According to PBEsol, orthorhombic CsRbAu₂F₈ (space group Imm2, No. 44) (remark: doubtful: the cell and its end members may not have kept one structure) has an energy of mixing from CsAuF4 and RbAuF4 in the Immm structure of 2.120 meV/atom.
At the HSE06 level, cubic Ge₃As₄ (space group P4̄3m, No. 215) shows a calculated smallest direct gap of 0.754 eV.
According to LDA, monoclinic Ti₅Al₂ (space group C2/m, No. 12) has a formation energy of -0.28 eV/atom.
According to PBEsol, LuInV2O8 (space group I-4m2) has a static dielectric constant of 14.5.
At the PBEsol level, monoclinic CaZn₂H₃O₃F₃ (space group Cm, No. 8) shows a mean electronic relative permittivity of 2.659 and a long-wavelength refractive index (mean over directions) of 1.631.
According to PBEsol, rhombohedral Mo₂O₃ (space group R3̄c, No. 167) (remark: without LO-TO splitting) has a highest zone-center phonon of 725 cm-1.
According to DD-RSH-CAM, monoclinic CaTlInBr₄ (space group Cm, No. 8) has a calculated band gap of 4.52 eV.
According to r2SCAN, monoclinic Sr₂CaSSe₂ (space group C2/c, No. 15) has a density of 3.977 g/cm³, a mean distance to the nearest neighbour of 2.988 Å, a lattice constant a of 7.452 Å, a lattice constant b of 12.93 Å, a lattice constant c of 7.445 Å and a β of the conventional cell of 109.3 °.
At the HISS+SOC level, SiGe3S8 (space group I-42m) (remark: doubtful: it includes the strain energy of another functional's geometry) shows an energy of mixing from GeS2 and SiS2 in the P42/nmc structure of -0.809 meV/atom.
At the HSE06 level, tetragonal Y₃LiAl₂ (space group P4/mmm, No. 123) shows a lowest optical phonon at the zone centre (negative if imaginary) of 85.06 cm⁻¹.
According to r2SCAN, hexagonal LuAlSn (space group P6̄m2, No. 187) has a density of 8.052 g/cm³, a mean distance to the nearest neighbour of 2.936 Å, a lattice constant a of 4.829 Å, a lattice constant c of 3.275 Å and a mean distance from the Lu site to its 12 nearest neighbours of 3.233 Å.
According to N12, BaCaO2 (space group P63/mmc) has an electron effective mass of 0.73 m_e.
According to r2SCAN, CuAl2SeTe3 (space group P1) has a lowest optical phonon at the zone centre (negative if imaginary) of 60.26 cm⁻¹.
At the PET-OMAD-S (machine-learned potential) level, tetragonal Ca₄Ag (space group I4/m, No. 87) shows a bulk modulus of 23 GPa.
According to LDA, monoclinic Pb₂CdSn₃Te₆ (space group C2/m, No. 12) (remark: doubtful: it includes the strain energy of another functional's geometry) has a formation energy of -0.29 eV/atom.
At the PBEsol level, AuAs (space group P21/m) shows a lowest optical phonon at the zone centre (negative if imaginary) of 46.74 cm⁻¹.